Relaxed structures from a DFT study of Sb on As's site at the As core of the 90° Shockley partial in GaAs (F-43m)

They can include metastable forms and reference structures, such as a clean host or a free molecule. Learned potentials proposed many of the starting structures, and made any amorphous part.

The defect in the dipole's cell (As287Ga288Sb, charge -2), relaxed in r2SCAN:
576
Lattice="19.6274 -19.6999 0.0151 21.968 19.6999 -0.0305 0 0 16.0337" pbc="T T T"
As 22.625 -13.537 0.007
Ga 17.997 -12.718 0.01
As 17.972 -10.255 0.007
As 10.977 -10.242 0.006
Ga 20.292 -9.436 0.007
As 20.336 -6.977 0.009
As 27.215 -6.979 0.002
Ga 29.522 -6.185 0.018
Ga 8.598 -6.116 0.012
Ga 15.708 -6.144 0.001
Ga 22.657 -6.149 0.009
As 8.508 -3.659 0.014
As 15.837 -3.688 -0.002
As 22.792 -3.69 0.012
As 29.582 -3.731 0.015
Ga 3.822 -2.866 0.011
Ga 18.199 -2.874 0.008
Ga 25.122 -2.858 0.01
As 18.538 -0.431 0.009
Ga 1.142 0.415 0.033
Ga 20.863 0.412 0.003
As 21.132 2.863 0
As 14.352 2.996 -0.009
Ga 30.574 3.618 0.023
Ga 16.633 3.745 0
Ga 23.461 3.702 -0.003
Ga 37.745 3.694 -0.015
As 30.596 6.11 -0.002
As 16.706 6.178 -0.002
As 23.576 6.159 -0.005
Ga 19.001 6.981 -0.006
Ga 25.905 6.979 -0.007
As 12.131 9.42 -0.012
As 19.027 9.423 -0.01
As 25.945 9.44 -0.011
Ga 14.439 10.186 0
Ga 21.323 10.255 -0.013
Ga 28.27 10.268 -0.009
As 14.426 12.613 0.018
As 21.292 12.706 -0.021
As 28.248 12.731 -0.018
Ga 23.59 13.541 -0.019
As 23.49 15.994 -0.026
Ga 31.909 -3.035 0.149
As 3.476 -0.415 0.083
Ga 7.91 0.399 0.055
Ga 13.881 0.614 0.273
As 32.493 -0.646 0.559
Ga 11.639 0.607 1.305
As 34.755 -0.69 1.685
Ga 12.181 -6.056 1.941
As 12.244 -3.572 1.851
Ga 35.138 -3.098 1.945
As 10.963 2.928 1.895
Ga 34.065 3.594 1.898
Ga 8.701 7.02 1.947
As 16.998 -16.832 2.002
Ga 19.292 -15.993 2.007
As 19.167 -13.537 2.013
As 26.045 -13.5 1.989
Ga 14.465 -12.758 2.009
Ga 21.473 -12.714 2.01
As 14.466 -10.27 2.006
As 21.446 -10.257 2.009
As 28.306 -10.248 1.991
Ga 30.611 -9.486 2.007
Ga 9.817 -9.393 2.022
Ga 16.8 -9.439 2.012
Ga 23.75 -9.422 2.009
As 30.607 -7.058 2.019
As 16.846 -6.969 2.019
As 23.791 -6.97 2.011
As 9.831 -6.899 2.012
Ga 19.186 -6.156 2.014
Ga 26.101 -6.149 2.009
As 5.034 -3.67 2.023
As 19.321 -3.696 2.021
As 26.219 -3.693 2.016
Ga 21.664 -2.86 2.011
Ga 28.538 -2.886 2.038
Ga 14.687 -2.816 1.98
As 21.994 -0.413 2
As 28.921 -0.441 2.046
Ga 17.496 0.404 2.034
Ga 24.364 0.42 1.965
Ga 39.286 0.409 1.978
As 4.24 2.873 2
As 17.709 2.861 2.003
As 24.623 2.873 1.987
Ga 20.012 3.692 2.005
Ga 26.988 3.677 1.988
Ga 6.491 3.758 1.961
Ga 13.205 3.817 1.968
As 20.124 6.146 2
As 27.077 6.148 1.987
As 34.085 6.09 1.968
As 13.266 6.234 1.998
Ga 15.573 6.974 2.003
Ga 22.432 6.981 2
Ga 29.422 6.965 2.001
As 15.585 9.404 2.009
As 22.473 9.438 1.995
As 29.455 9.447 1.992
Ga 17.876 10.222 1.994
Ga 24.787 10.27 1.994
As 17.845 12.661 1.983
As 24.766 12.73 1.989
Ga 20.125 13.507 1.981
Ga 27.082 13.569 1.994
As 20.025 15.955 1.966
Ga 22.296 16.809 1.973
As 21.978 19.266 1.983
Ga 32.918 -6.348 2.062
As 32.9 -3.946 2.143
Ga 7.352 -2.792 2.062
As 15.206 -0.405 2.06
Ga 4.662 0.425 2.072
As 31.659 2.812 2.077
As 7.043 -0.338 2.204
Ga 31.253 0.385 2.373
As 11.754 -0.365 3.634
Ga 11.194 -2.755 3.912
As 38.126 -0.486 3.921
Ga 35.702 0.17 3.912
Ga 9.855 3.803 3.924
As 9.844 6.233 3.94
As 20.441 -16.828 4.018
Ga 22.73 -15.993 4.021
As 15.674 -13.548 4.014
As 22.622 -13.539 4.014
Ga 17.992 -12.716 4.016
Ga 24.913 -12.706 4.008
As 10.977 -10.274 4.021
As 17.974 -10.259 4.012
As 24.883 -10.254 4.01
Ga 13.298 -9.403 4.003
Ga 20.293 -9.439 4.013
Ga 27.18 -9.435 4.001
As 20.339 -6.982 4.012
As 27.203 -6.991 4.014
As 13.325 -6.91 3.981
Ga 29.509 -6.212 4.027
Ga 15.681 -6.12 4.021
Ga 22.655 -6.147 4.012
Ga 8.676 -6.004 4.022
As 29.573 -3.77 4.044
As 36.259 -3.812 3.994
As 15.781 -3.652 4.03
As 22.788 -3.693 4.011
As 8.705 -3.496 4.028
Ga 3.79 -2.879 4.014
Ga 18.165 -2.858 4.019
Ga 25.111 -2.859 4.015
As 3.448 -0.424 4.018
As 25.41 -0.41 4.002
Ga 1.126 0.413 4.002
Ga 14.052 0.391 4.048
Ga 20.864 0.411 4.023
Ga 27.742 0.429 4.003
Sb 35.358 2.764 3.996
As 14.279 2.865 3.956
As 21.145 2.863 4.003
As 28.109 2.87 4.018
As 7.573 2.998 3.989
Ga 16.575 3.675 4.001
Ga 23.476 3.698 3.998
Ga 37.816 3.697 3.986
As 16.679 6.128 4.007
As 30.562 6.143 4.029
As 23.591 6.159 3.997
Ga 32.921 6.924 4.002
Ga 12.135 7.017 3.999
Ga 18.979 6.953 4.004
Ga 25.921 6.987 3.996
As 12.13 9.441 4.004
As 19.012 9.403 4.001
As 25.968 9.458 3.993
Ga 14.446 10.181 4.023
Ga 21.309 10.242 3.998
Ga 28.299 10.303 3.997
As 14.432 12.597 4.049
As 21.276 12.695 3.992
As 28.309 12.787 3.991
Ga 16.701 13.456 3.992
Ga 23.574 13.528 3.99
As 23.465 15.981 3.982
Ga 18.876 16.777 3.97
As 18.516 -0.415 4.075
Ga 30.498 3.675 4.079
Ga 31.862 -2.985 4.151
Ga 8.078 0.61 4.288
As 32.321 -0.604 4.358
Ga 10.313 0.601 5.328
Ga 39.24 0.389 5.946
As 10.939 2.924 5.905
As 16.977 -16.845 6.029
Ga 19.277 -16.008 6.03
As 19.158 -13.549 6.02
As 26.041 -13.503 6.024
Ga 14.445 -12.776 6.018
Ga 21.465 -12.723 6.02
As 14.457 -10.285 6.002
As 21.438 -10.264 6.018
As 28.306 -10.259 6.001
Ga 16.793 -9.455 6.014
Ga 30.606 -9.48 6.02
Ga 9.815 -9.4 6.024
Ga 23.741 -9.428 6.011
As 30.604 -7.057 6.031
As 16.846 -6.988 6.009
As 23.777 -6.976 6.017
As 9.829 -6.906 6.023
Ga 19.183 -6.168 6.013
Ga 26.085 -6.156 6.016
Ga 12.176 -6.061 6.004
As 5.008 -3.701 6.008
As 19.316 -3.711 6.01
As 26.189 -3.704 6.025
As 12.232 -3.572 6.003
Ga 35.125 -3.025 6.015
Ga 21.655 -2.874 6.011
Ga 28.5 -2.894 6.038
Ga 7.312 -2.813 6.01
As 34.712 -0.638 5.956
As 21.971 -0.426 6.016
As 28.776 -0.447 6.029
Ga 24.288 0.431 6
As 4.234 2.875 6.012
As 17.689 2.854 6.011
As 24.597 2.879 6.013
Ga 13.229 3.713 5.97
Ga 20.007 3.676 6.006
Ga 26.948 3.706 6.019
Ga 6.495 3.757 6.017
As 20.121 6.135 6.006
As 34.069 6.056 6.02
As 13.255 6.161 5.988
As 27.062 6.167 6.013
Ga 8.705 7.004 5.961
Ga 15.555 6.952 6.013
Ga 22.433 6.968 6.003
Ga 29.407 6.979 6.035
As 15.577 9.389 6.029
As 22.471 9.425 6
As 29.449 9.456 6.012
Ga 17.87 10.216 6.006
Ga 24.784 10.254 5.998
As 17.84 12.658 6.003
As 24.756 12.712 5.991
Ga 20.119 13.513 5.997
Ga 27.07 13.545 5.989
As 20.02 15.963 5.987
Ga 22.293 16.817 5.985
As 21.979 19.275 5.975
Ga 32.908 -6.321 6.068
As 32.892 -3.92 6.128
Ga 14.643 -2.789 6.057
As 6.758 -0.403 6.09
Ga 4.478 0.412 6.051
Ga 17.321 0.41 6.074
As 31.602 2.759 6.095
Ga 34.01 3.545 6.118
As 14.928 -0.338 6.198
Ga 31.121 0.296 6.234
As 10.204 -0.39 7.635
Ga 10.82 -2.778 7.91
Ga 9.871 3.773 7.925
As 20.441 -16.833 8.031
Ga 22.725 -15.999 8.029
As 15.652 -13.567 8.021
As 22.62 -13.542 8.023
Ga 17.976 -12.734 8.021
Ga 24.901 -12.68 8.016
As 10.968 -10.263 8.035
As 17.958 -10.27 8.022
As 24.875 -10.239 8.017
Ga 13.303 -9.435 8.009
Ga 20.279 -9.447 8.021
Ga 27.177 -9.437 8.005
As 13.353 -6.957 7.987
As 20.321 -6.988 8.024
As 27.196 -6.996 8.017
Ga 15.701 -6.152 8.016
Ga 22.638 -6.159 8.021
Ga 29.499 -6.213 8.03
Ga 8.598 -6.118 8.028
As 29.556 -3.776 8.037
As 36.242 -3.815 8.029
As 8.509 -3.66 8.03
As 15.832 -3.695 8.012
As 22.756 -3.703 8.024
Ga 3.819 -2.868 8.025
Ga 18.193 -2.88 8.02
Ga 25.073 -2.866 8.02
As 38.168 -0.457 7.959
As 18.528 -0.436 8.02
As 25.34 -0.414 8.021
Ga 35.8 0.298 7.984
Ga 1.124 0.408 8.032
Ga 20.849 0.411 8.009
Ga 27.661 0.422 7.993
As 35.377 2.763 8.026
As 7.628 2.879 7.997
As 21.13 2.86 8.017
As 28.073 2.86 8.035
As 14.356 2.995 8.007
Ga 16.639 3.741 8.016
Ga 23.459 3.699 8.02
Ga 37.693 3.667 7.986
As 30.559 6.114 8.045
As 9.838 6.207 7.96
As 16.71 6.174 8.018
As 23.576 6.155 8.015
Ga 32.908 6.941 8.016
Ga 12.136 6.984 7.989
Ga 19.004 6.98 8.012
Ga 25.904 6.979 8.022
As 12.132 9.413 7.997
As 19.027 9.424 8.011
As 25.944 9.439 8.011
Ga 14.433 10.198 8.035
Ga 21.323 10.254 8.005
Ga 28.27 10.263 8.02
As 21.289 12.705 7.999
As 28.249 12.728 8.004
Ga 16.69 13.456 8.011
Ga 23.588 13.538 7.996
As 23.486 15.991 7.987
Ga 18.85 16.789 7.985
Ga 31.841 -2.974 8.125
As 3.464 -0.418 8.092
Ga 7.913 0.398 8.071
Ga 30.47 3.628 8.087
As 14.409 12.627 8.068
As 32.201 -0.581 8.26
Ga 13.889 0.613 8.288
Ga 11.645 0.607 9.321
As 12.245 -3.574 9.867
As 34.643 -0.541 9.918
As 10.966 2.929 9.911
As 16.958 -16.839 10.009
Ga 19.261 -16.002 10.022
As 19.158 -13.546 10.023
As 26.046 -13.503 10.004
Ga 14.449 -12.769 10.028
Ga 21.464 -12.724 10.023
As 14.458 -10.28 10.021
As 21.434 -10.268 10.023
As 28.31 -10.251 10.003
Ga 30.622 -9.495 10.014
Ga 9.812 -9.392 10.041
Ga 16.792 -9.448 10.029
Ga 23.736 -9.436 10.024
As 30.618 -7.072 10.018
As 16.838 -6.978 10.035
As 23.768 -6.986 10.025
As 9.829 -6.898 10.029
Ga 19.175 -6.164 10.031
Ga 26.074 -6.173 10.02
Ga 12.18 -6.058 9.956
As 5.034 -3.668 10.037
As 19.302 -3.704 10.04
As 26.163 -3.721 10.021
Ga 21.639 -2.869 10.031
Ga 28.467 -2.92 10.023
Ga 35.13 -2.916 10.016
Ga 14.688 -2.817 9.997
As 28.714 -0.467 9.981
As 21.913 -0.418 10.041
Ga 24.242 0.43 10.025
Ga 39.276 0.404 9.964
As 4.242 2.871 10.016
As 17.71 2.855 10.022
As 24.592 2.874 10.033
Ga 34.128 3.526 10.024
Ga 20.012 3.685 10.025
Ga 26.957 3.69 10.049
Ga 6.494 3.756 9.977
Ga 13.208 3.817 9.984
As 34.083 6.045 10.005
As 20.126 6.14 10.017
As 13.267 6.236 10.015
As 27.065 6.155 10.032
Ga 8.704 7.018 9.961
Ga 15.574 6.975 10.022
Ga 22.433 6.978 10.02
As 15.586 9.406 10.031
As 22.475 9.436 10.012
As 29.454 9.438 10.027
Ga 17.877 10.226 10.017
Ga 24.786 10.271 10.014
As 17.845 12.666 10.014
As 24.766 12.731 10.005
Ga 20.123 13.517 10.001
Ga 27.083 13.571 10.01
As 20.021 15.966 9.986
Ga 22.294 16.809 9.986
As 21.973 19.265 9.985
Ga 32.896 -6.244 10.09
Ga 7.353 -2.791 10.076
As 15.209 -0.407 10.08
Ga 4.659 0.423 10.079
Ga 17.501 0.399 10.054
As 31.675 2.734 10.083
Ga 29.418 6.95 10.056
As 32.876 -3.815 10.155
As 7.042 -0.337 10.217
Ga 31.05 0.306 10.215
As 11.756 -0.365 11.65
Ga 35.853 0.384 11.835
Ga 11.195 -2.754 11.928
Ga 9.858 3.805 11.94
As 20.43 -16.83 12.026
Ga 22.722 -15.999 12.033
As 15.674 -13.551 12.025
As 22.614 -13.547 12.028
Ga 17.993 -12.726 12.027
Ga 24.906 -12.721 12.022
As 10.976 -10.27 12.035
As 17.97 -10.266 12.028
As 24.866 -10.275 12.024
Ga 27.163 -9.472 12.013
Ga 13.3 -9.4 12.016
Ga 20.288 -9.446 12.028
As 20.33 -6.989 12.03
As 27.165 -7.04 12.022
As 13.324 -6.908 11.997
Ga 29.475 -6.319 12.019
Ga 22.644 -6.157 12.028
Ga 15.681 -6.119 12.038
Ga 8.675 -5.999 12.037
As 29.475 -3.909 12.006
As 36.256 -3.772 12.009
As 22.765 -3.703 12.03
As 8.705 -3.492 12.043
Ga 3.794 -2.876 12.027
Ga 18.162 -2.861 12.044
Ga 25.082 -2.875 12.026
As 3.453 -0.421 12.028
As 25.342 -0.424 12.024
As 38.203 -0.437 11.97
Ga 1.131 0.416 12.003
Ga 27.654 0.391 11.968
As 28.133 2.824 12.043
As 35.428 2.827 11.997
As 14.278 2.865 11.974
As 21.133 2.862 12.034
As 7.576 3 12.005
Ga 16.575 3.671 12.019
Ga 23.46 3.703 12.033
Ga 37.742 3.687 11.985
As 16.68 6.123 12.022
As 9.846 6.237 11.957
As 23.585 6.164 12.025
Ga 18.98 6.946 12.019
Ga 32.932 6.931 12.011
Ga 12.137 7.022 12.017
Ga 25.913 6.998 12.027
As 12.132 9.448 12.022
As 19.018 9.394 12.013
As 25.965 9.466 12.018
Ga 14.442 10.207 12.032
Ga 21.311 10.243 12.014
Ga 28.297 10.309 12.019
As 14.427 12.634 12.049
As 21.282 12.697 12.004
As 28.308 12.792 12.009
Ga 16.699 13.486 12.013
Ga 23.578 13.531 12.004
As 23.47 15.984 11.994
Ga 18.875 16.808 11.989
As 15.779 -3.652 12.05
As 18.503 -0.417 12.112
Ga 14.053 0.391 12.066
Ga 20.843 0.412 12.077
Ga 30.574 3.568 12.099
As 30.59 6.074 12.065
Ga 31.701 -3.037 12.173
Ga 8.077 0.612 12.302
As 31.2 -0.633 12.635
Ga 10.312 0.601 13.343
As 28.933 -0.604 13.796
As 34.875 -0.475 13.874
As 10.938 2.925 13.923
As 16.962 -16.831 14.031
Ga 19.268 -16.001 14.035
As 19.161 -13.544 14.036
As 26.043 -13.501 14.041
Ga 14.5 -12.715 14.028
Ga 21.468 -12.724 14.036
As 21.435 -10.267 14.035
As 28.312 -10.254 14.018
As 14.483 -10.243 14.019
Ga 30.615 -9.47 14.043
Ga 9.813 -9.391 14.033
Ga 16.815 -9.432 14.031
Ga 23.738 -9.439 14.028
As 16.858 -6.971 14.028
As 23.768 -6.989 14.033
As 30.614 -7.042 14.048
As 9.828 -6.899 14.038
Ga 19.193 -6.158 14.035
Ga 26.076 -6.189 14.03
Ga 12.177 -6.058 14.021
As 5.008 -3.695 14.025
As 19.326 -3.703 14.034
As 26.157 -3.742 14.033
As 12.231 -3.57 14.021
Ga 28.465 -3.004 13.998
Ga 21.665 -2.869 14.041
Ga 35.108 -2.941 13.993
Ga 7.313 -2.81 14.026
Ga 39.323 0.419 13.969
As 4.234 2.878 14.025
As 17.683 2.854 14.033
As 24.609 2.878 14.034
Ga 13.227 3.715 13.988
Ga 19.998 3.678 14.03
Ga 26.968 3.691 14.016
Ga 34.242 3.669 14.01
Ga 6.497 3.759 14.032
As 20.117 6.135 14.026
As 34.147 6.141 14.014
As 13.253 6.164 14.007
As 27.071 6.157 14.027
Ga 8.708 7.008 13.979
Ga 15.554 6.951 14.022
Ga 22.426 6.974 14.023
Ga 29.419 6.966 14.037
As 15.579 9.389 14.028
As 22.469 9.43 14.017
As 29.454 9.448 14.023
Ga 17.875 10.207 14.012
Ga 24.781 10.263 14.017
As 17.856 12.647 13.997
As 24.756 12.719 14.009
Ga 20.129 13.518 14.007
Ga 27.069 13.553 14.005
As 20.034 15.972 13.993
Ga 22.309 16.819 14.001
As 22.032 19.281 13.999
Ga 32.918 -6.285 14.071
As 32.89 -3.858 14.115
Ga 14.642 -2.788 14.076
As 6.757 -0.4 14.106
As 21.996 -0.423 14.057
Ga 4.476 0.415 14.067
Ga 17.313 0.41 14.104
Ga 24.325 0.429 14.053
As 31.911 2.798 14.116
As 14.921 -0.338 14.221
Ga 32.618 0.402 14.328
As 10.2 -0.389 15.652
Ga 10.819 -2.777 15.928
Ga 35.949 0.364 15.876
Ga 9.869 3.774 15.943
As 20.443 -16.828 16.039
Ga 22.728 -15.995 16.041
As 15.676 -13.542 16.038
Ga 24.906 -12.673 16.034
As 24.883 -10.23 16.034
Ga 13.315 -9.421 16.027
Ga 27.188 -9.425 16.022
As 13.358 -6.946 16.005
As 36.266 -3.829 15.966
As 25.555 -0.419 15.991
As 38.257 -0.445 15.98
Ga 27.98 0.409 15.985
As 35.433 2.811 15.996
As 7.626 2.881 16.015
As 28.175 2.861 15.996
As 9.837 6.209 15.979
Ga 12.134 6.989 16.01
Ga 32.932 6.971 16.01
Ga 16.709 13.438 15.993
Ga 18.872 16.787 15.994
